RPBE//rev-vdW-DF2 predicts that SiH3N(CH3)2(ads) → N(CH3)2(ads) + SiH3(ads) on NiSi2(111) (Si termination, Cl precoverage 8.7 nm⁻²) (1.15 nm² cell) (remark: the surface itself rearranges; the reactant is unbound in this method, so this means little) has an activation energy from the adsorbed reactant of 4.59 eV.